1. Cd2In2O5 (R3m), (11-20) surface, 3.5 Å film: PBEsol calculated band gap Eg 1.01 eV
2. Y2FeGa6 (Fm-3m, no. 225), (1 1 1) face, slab thickness = 4.9 Å: HSE06 calculated band gap Eg 0.00 eV
3. Ca2PdH4 (I4/mmm): HSE06 calculated band gap Eg 0.68 eV
4. LaPt2Ge (Pnma), (100) surface, 7.6 Å film: HSE06 calculated band gap Eg 0.00 eV
5. Al2Si2O7, (010) film, with a thickness of about 12 Å, orientation given in the ordered crystal's own axes: HSEsol calculated band gap Eg 6.38 eV
6. Co3Pd (I4/mmm, no. 139), (1 0 0) face, slab thickness = 3.6 Å: HISS calculated band gap Eg 0.00 eV
7. MoCo3Al2 (P4/mmm, no. 123), (1 1 0) face, slab thickness = 5.8 Å: PBEsol calculated band gap Eg 0.00 eV
8. NiSe (R-3m, no. 166), sheet, 1L nanosheet: optB86b-vdW calculated band gap Eg 0.00 eV
9. La2Ni2Ga (Cmmm), (100) surface, 9.8 Å film: PBEsol calculated band gap Eg 0.00 eV
10. SbSeCl (P3m1), sheet, 1 layer: GW (G0W0@PBE) calculated band gap Eg 2.55 eV
11. ZrIrP (Pnma, no. 62), (1 0 0) face, slab thickness = 16.2 Å: HISS calculated band gap Eg 0.00 eV
12. Ag2GeTe3 (Cmc21, no. 36), (0 1 0) face, slab thickness = 7.6 Å: HSE06 calculated band gap Eg 1.41 eV; vs measured: bulk Ag2GeTe3 (phase not stated): band gap 0.25 eV (existence of the compound disputed)
13. RbCaSb, (100) film, thickness of about 11 Å, with substitution of the outermost Ca by Sr: HSEsol calculated band gap Eg 1.36 eV
14. Ti2WMoC4 (R3m, no. 160), (11-20) face, slab thickness = 7.6 Å: HSE06 calculated band gap Eg 0.00 eV
15. Cs3KAg2SbAs (Pm): HSE06 calculated band gap Eg 1.61 eV
16. RbHg (P-1, no. 2): HSE06 calculated band gap Eg 0.00 eV; vs measured: RbHg (phase not stated): band gap 0 eV (a metal, no gap)
17. TaMo2 (Fd-3m): OFR2 calculated band gap Eg 0.00 eV
18. Ni2BiSbO8 (Imm2, no. 44): HSE06 (remark: doubtful) calculated band gap Eg 1.17 eV
19. Ti4Au4AlTl3 (P-43m, no. 215): vdW-DF-cx calculated band gap Eg 0.43 eV
20. Ti4IrAu (P4/mmm, no. 123), (1 1 0) face, slab thickness = 8.6 Å: HSE06 calculated band gap Eg 0.00 eV
21. MoO2 (Fm-3m, no. 225): HISS calculated band gap Eg 3.69 eV
22. Mg5Y (P4/mmm, no. 123), (1 0 1) face, slab thickness = 6.7 Å: HISS calculated band gap Eg 0.00 eV
23. Ti6CN3 (P21/m, no. 11), (1 0 0) face, slab thickness = 8.0 Å: rVV10 calculated band gap Eg 0.00 eV
24. Mg5S4Se (I4/mmm, no. 139), (1 0 0) face, slab thickness = 5.6 Å: rSCAN calculated band gap Eg 0.38 eV
25. Cs2KRbTe2Se4 (Cm, no. 8): HSE06 calculated band gap Eg 1.73 eV
26. RhPtGe (F-43m, no. 216), (1 1 0) face, slab thickness = 6.1 Å: HSE06 calculated band gap Eg 0.00 eV
27. Cs2IrCl4Br2 (I4/mmm, no. 139), (1 0 0) face, slab thickness = 14.8 Å: HSE12 (remark: doubtful: the cells may be in different spin or electronic states, so their differences needn't come from the stated change) calculated band gap Eg 1.56 eV
28. Cs4Co2Se3SF2 (Cm): GW (G0W0@PBEsol) calculated band gap Eg 1.22 eV
29. Li2TiN2 (P-3m1, no. 164): rev-vdW-DF2 calculated band gap Eg 0.91 eV
30. Mo2WVSe5Te3 (Pm, no. 6): rev-vdW-DF2 calculated band gap Eg 0.00 eV
31. V2CdBr6 (C2/m): HSE06+D3(BJ) calculated band gap Eg 3.14 eV
32. Yb2AgAuIn4 (Amm2, no. 38): r²SCAN+SOC calculated band gap Eg 0.00 eV